Compound	Case	Theory	Remark	Principal ²⁷Al hyperfine value (smallest in size) [MHz]	Principal ²⁷Al hyperfine value (middle in size) [MHz]	Principal ²⁷Al hyperfine value (largest in size) [MHz]
2H-AlN	complex of a substitutional yttrium impurity at the aluminum site and a substitutional yttrium impurity at the aluminum site, charge -1, spin 1/2, about Cs symmetry, nucleus: Al with 4 N at 1.85 to 1.90 Å, 3.18 Å from the atom with the most spin, mean of 2 alike	HSE06	rough, as it's sensitive to the k-mesh; the isotropic part lacks core polarization	19.7	19.9	21.9